Calculated properties

| Compound | Symmetry | Case | Method | Remark | Result |
|---|---|---|---|---|---|
| Ca2(SO3)(SO4) | P-1 | electrons | r2SCAN + spin-orbit coupling | - | highest power factor over relaxation time (300 K) 10 ×10¹⁰ W/(m K² s); highest power factor over relaxation time (600 K) 17 ×10¹⁰ W/(m K² s); highest power factor over relaxation time (900 K) 20 ×10¹⁰ W/(m K² s) |
| MnPd3O6 | Cmmm | - | PBEsol+U | without LO-TO splitting | highest zone-center phonon 701 cm-1 |
| half-Heusler ErNiSb | - | - | r²SCAN | - | rms displacement along one axis at 0 K (Er) 0.031 Å; rms displacement along one axis at 0 K (Ni) 0.043 Å; rms displacement along one axis at 0 K (Sb) 0.033 Å |
| δ-Ni2Al3 | - | for T = 300 K | r²SCAN | - | cubic forces at classical thermal displacements percent of harmonic 15; four phonon percent of heat carrying phonons scattering 4; tunnelling percent of conductivity 1 |
| CaSc2O4 | Fd-3m | - | r²SCAN | - | nearest neighbours (Sc–O) 2.13 Å; nearest neighbours (Ca–O) 2.22 Å |
| Ag3In(AsO4)2 | C2/m | - | r2SCAN + spin-orbit coupling | The undoped crystal's own electrons and holes change the coefficient by 10 μV/K or more up to 10¹⁸ per cm³ at 600 K and up to 10¹⁹ at 900 K, and the second set's often at heavier doping and lower temperature too. Those values, of which some even have their sign reversed, hang on the gap, and on giving electrons and holes the same relaxation time. r2SCAN usually makes a gap too narrow. HSE06 gives these bands a gap of 2.00 eV | undoped Seebeck coefficient (600 K) -615 μV/K; undoped Seebeck coefficient (900 K) -426 μV/K |
| Y2ZnMnO6 | P21/c | at 300 K | r2SCAN+U | - | frequency below which heat is carried (50%) 68 cm-1; frequency below which heat is carried (90%) 202 cm-1 |
| CsMnBr3 | P6_3/mmc | - | r2SCAN+U+rVV10 | - | mean phonon frequency (Cs) 48 cm-1; mean phonon frequency (Mn) 144 cm-1; mean phonon frequency (Br) 97 cm-1 |